Calculated properties

Within PET-MAD-S 1.6 (machine-learned potential), the trigonal MgZn3SSe3(11-20) surface (space group P3m1) (film 9.9 angstroms in thickness) is found to have a surface energy of 0.40 J m⁻².
the monoclinic Ni2Cu(001) surface (space group C2/c) (film 10.1 angstroms in thickness) was studied in HSEsol (remark: doubtful: it includes the strain energy of another functional's geometry), where its surface energy equals 1.41 J m⁻².
the orthorhombic InAlAsSb(110) surface (space group Pmn2_1) (film 11.2 angstroms in thickness) was studied in SCAN+rVV10 (remark: doubtful: it includes the strain energy of another functional's geometry), where its surface energy equals 0.61 J m⁻².
Within GGA-PBEsol, the cubic Sc6In2N(111) surface (space group Fm-3m) (film 10.3 angstroms in thickness) is found to have a surface energy of 1.36 J m⁻².